[HSE06 ΔSCF on r2SCAN+rVV10 geometries] clean GaAs(110), surface As atom (bonded to 3 Ga, and to F of the adsorbate; 0.4 Å below the adsorbate-free surface's top heavy atom) beside reacted F2 (split into F (on As) and F (on Ga)), areal coverage of 0.74 per square nanometer (remark: its lab check passed, but had no case like this; its calibration, in a metal, may not carry over; other products may be lower): E_B(As 3d5/2) (adsorbate-free surface E_vac = 0, calibrated to one experimental line) = 47.14 eV